Calculated properties

[rev-vdW-DF2] HI adsorbed on Ru(0001) precovered with 11.8 O per nm², 1.02 nm² cell: minimum adsorbate–surface I–Ru distance = 2.75 Å, I-H bond length of the adsorbed species = 1.65 Å